Computed values

Task: estimate the RPBE on r2SCAN geometries result for Hf incorporated on the Mo sublattice in Mo2C [Pbcn] (remark: not checked against measurements).
Answer: solution energy of Hf relative to bulk Hf and bulk Mo -0.91 eV

Task: estimate the RPBE on r2SCAN geometries result for Mn on N's site in Ta4N3 [I4/mmm] (vacancy-ordered rock-salt structure, the lowest of the inequivalent sites) (remark: not checked against measurements).
Answer: dissolution energy of Mn with bulk Mn and N2 as reference states 5.63 eV

Q: What does RPBE on r2SCAN geometries give for interstitial Sn in TaC [Fm-3m] (remark: not checked against measurements; it pushes an atom of C off its site)?
A: The solution energy of Sn relative to bulk Sn is 12.72 eV.

Q: What does DD-PBE0 on r2SCAN geometries give for an extra Rh atom in organosilicate glass (SiCOH) with CH2 as a quarter of its bridges (charge 0 e, most stable site in each amorphous cell, cell-averaged) (remark: not checked against measurements; the glass is a bond-switching model)?
A: The solution energy relative to a free Rh atom is -1.04 eV.